Calculated properties

Q: What does PBEsol give for a freestanding sheet of BiScSTe2 (R3m) (1-layer)?
A: The electron band mass is 0.15 m_0.

Q: What does mBJ give for BaCaHf2O6 (I-42m)?
A: The electron band mass is 1.09 m_0.

Task: estimate the r2SCAN result for SnSi3S8 (C2).
Answer: electron band mass 0.64 m_0

Q: What does r2SCAN give for KNa5Au2O2 (I4/mmm)?
A: The electron band mass is 0.30 m_0.